r²SCAN+rVV10 predicts that the reaction Ta(NMe2)5 → Ta(NMe2)4* + NMe2* (Ta(NMe2)5 = pentakis(dimethylamido)tantalum) on bare Co(0001) (0.84 nm² cell) (remark: crowded by its periodic images) has a Bader partial charge on the reacting Co atom in the transition-state structure of 0.02 e, a Bader partial charge on the reacting Ta atom in the transition-state structure of 2.36 e and a Bader partial charge on the reacting N atom in the transition-state structure of -1.17 e. r²SCAN+rVV10 gives the reaction HfCl4 → HfCl3* + Cl* on wurtzite CoO(0001) with 5.7 bridging OH per nm² (a model of native cobalt oxide) (slab cell with a surface area of 1.40 nm²) a Bader partial charge on the reacting Co atom in the transition-state structure of 1.23 e, a Bader partial charge on the reacting O atom in the transition-state structure of -1.28 e, a Bader partial charge on the reacting Hf atom in the transition-state structure of 2.56 e and a Bader partial charge on the reacting Cl atom in the transition-state structure of -0.70 e.